## tetragonal SmCo4B4 [P42/n]
r2SCAN results
Vzz at the Co nucleus: 2.01 ×10²¹ V/m²
(Vxx − Vyy)/Vzz at the Co site: 0.99
Co NQCC (absolute value): 20.4 MHz
highest Co NQR frequency: 3.91 MHz
Vzz at the B nucleus: 1.19 ×10²¹ V/m²
(Vxx − Vyy)/Vzz at the B site: 0.52

## tetragonal Pt15Zn4Sn [P4/mmm]
r2SCAN results
Vzz at the Sn nucleus: 2.83 ×10²¹ V/m²
(Vxx − Vyy)/Vzz at the Sn site: 0.00

## tetragonal LaCuAgSn2 [I-4m2]
r2SCAN results
Vzz at the La nucleus: 3.03 ×10²¹ V/m²
(Vxx − Vyy)/Vzz at the La site: 0.00
La NQCC (absolute value): 15.1 MHz
highest La NQR frequency: 3.23 MHz
Vzz at the Cu nucleus: -1.26 ×10²¹ V/m²
(Vxx − Vyy)/Vzz at the Cu site: 0.00

## orthorhombic Sr2Pd2ZnGa [Ibam]
r2SCAN results
Vzz at the Sr nucleus: 0.76 ×10²¹ V/m²
(Vxx − Vyy)/Vzz at the Sr site: 0.58
Sr NQCC (absolute value): 5.63 MHz
highest Sr NQR frequency: 0.912 MHz
Vzz at the Pd nucleus: 1.56 ×10²¹ V/m²
(Vxx − Vyy)/Vzz at the Pd site: 0.93

## hexagonal CaAuGa [P-6m2]
r2SCAN results
Vzz at the Ca nucleus: -0.51 ×10²¹ V/m²
(Vxx − Vyy)/Vzz at the Ca site: 0.00
Ca NQCC (absolute value): 0.507 MHz
highest Ca NQR frequency: 0.109 MHz
Vzz at the Ga nucleus: 11.7 ×10²¹ V/m²
(Vxx − Vyy)/Vzz at the Ga site: 0.00

## rhombohedral CaMgPd4Sn2 [R-3m]
r2SCAN results
Vzz at the Ca nucleus: -1.27 ×10²¹ V/m²
(Vxx − Vyy)/Vzz at the Ca site: 0.00
Ca NQCC (absolute value): 1.25 MHz
highest Ca NQR frequency: 0.268 MHz
Vzz at the Mg nucleus: -0.59 ×10²¹ V/m²
(Vxx − Vyy)/Vzz at the Mg site: 0.00

## Y2Pd2Al [Immm]
r2SCAN results
Vzz at the Y nucleus: 4.27 ×10²¹ V/m²
(Vxx − Vyy)/Vzz at the Y site: 0.58
Vzz at the Pd nucleus: 14.0 ×10²¹ V/m²
(Vxx − Vyy)/Vzz at the Pd site: 0.31
Pd NQCC (absolute value): 223 MHz
highest Pd NQR frequency: 65.7 MHz

## rhombohedral Mn4Co8Ge3Si [R-3m]
r2SCAN results
Vzz at the Si nucleus: -0.44 ×10²¹ V/m²
(Vxx − Vyy)/Vzz at the Si site: 0.00

## tetragonal BaPbCd2F8 [I-4m2]
r2SCAN results
Vzz at the Ba nucleus: 4.64 ×10²¹ V/m²
(Vxx − Vyy)/Vzz at the Ba site: 0.00
Ba NQCC (absolute value): 26.5 MHz
highest Ba NQR frequency: 13.2 MHz
Vzz at the Pb nucleus: 4.23 ×10²¹ V/m²
(Vxx − Vyy)/Vzz at the Pb site: 0.00

## tetragonal LaCu2InGe [P4/nmm]
r2SCAN results
Vzz at the La nucleus: 6.64 ×10²¹ V/m²
(Vxx − Vyy)/Vzz at the La site: 0.00
La NQCC (absolute value): 33.1 MHz
highest La NQR frequency: 7.09 MHz
Vzz at the In nucleus: -8.69 ×10²¹ V/m²
(Vxx − Vyy)/Vzz at the In site: 0.00

## orthorhombic La2Re3B7 [Pcca]
r2SCAN results
Vzz at the La nucleus: -16.9 ×10²¹ V/m²
(Vxx − Vyy)/Vzz at the La site: 0.81
La NQCC (absolute value): 84.3 MHz
highest La NQR frequency: 16.8 MHz

## orthorhombic Na3La2(BO3)3 [Amm2]
r2SCAN results
Vzz at the La nucleus: 11.1 ×10²¹ V/m²
(Vxx − Vyy)/Vzz at the La site: 0.58
La NQCC (absolute value): 55.1 MHz
highest La NQR frequency: 11.4 MHz

## monoclinic Sr2MnNbO6 [C2/c]
r2SCAN+U results
Vzz at the Sr nucleus: 3.46 ×10²¹ V/m²
(Vxx − Vyy)/Vzz at the Sr site: 0.90
Sr NQCC (absolute value): 25.5 MHz
highest Sr NQR frequency: 3.96 MHz
Vzz at the Mn nucleus: -4.03 ×10²¹ V/m²
(Vxx − Vyy)/Vzz at the Mn site: 0.33

## monoclinic Ca3Au3Sn [C2/m]
r2SCAN results
Vzz at the Sn nucleus: 12.3 ×10²¹ V/m²
(Vxx − Vyy)/Vzz at the Sn site: 0.12

## tetragonal CaPd4SnP2 [P4/mmm]
r2SCAN results
Vzz at the Ca nucleus: -1.57 ×10²¹ V/m²
(Vxx − Vyy)/Vzz at the Ca site: 0.00
Ca NQCC (absolute value): 1.55 MHz
highest Ca NQR frequency: 0.332 MHz
Vzz at the Sn nucleus: 1.87 ×10²¹ V/m²
(Vxx − Vyy)/Vzz at the Sn site: 0.00

## trigonal RbAgTeCl6 [P312]
r2SCAN+rVV10 results
Vzz at the Rb nucleus: -1.01 ×10²¹ V/m²
(Vxx − Vyy)/Vzz at the Rb site: 0.00
Rb NQCC (absolute value): 3.26 MHz
highest Rb NQR frequency: 1.63 MHz
Vzz at the Ag nucleus: 1.45 ×10²¹ V/m²
(Vxx − Vyy)/Vzz at the Ag site: 0.00